DFT results

Task: estimate the HSE06 result for Ca incorporated on the In sublattice in bixbyite In2O3 (charge 0, spin 1/2, on the In site with 6 O at a mean 2.18 Å, about C1 symmetry, nucleus: In with 6 O at 2.12 to 2.24 Å, 2.23 Å from the atom with the most spin) (remark: a lower, rearranged state exists; the isotropic part lacks core polarization).
Answer: ¹¹⁵In isotropic hyperfine constant -69.8 MHz and axial hyperfine parameter b for indium-115 (with A∥ = a + 2b) -2.83 MHz

Task: estimate the HSE06 result for a vacancy of O next to a vacancy of Zn in InGaZnO4 (space group P2/m) (Ga and Zn ordered in rows, charge +1, spin 1/2, on the O site with 2 Ga and 2 Zn at a mean 1.99 Å, about C1 symmetry, nucleus: In with 6 O at 2.12 to 2.23 Å, 2.22 Å from the atom with the most spin) (remark: the isotropic part lacks core polarization).
Answer: ¹¹⁵In isotropic hyperfine constant -205 MHz and axial hyperfine parameter b for indium-115 (with A∥ = a + 2b) 2.75 MHz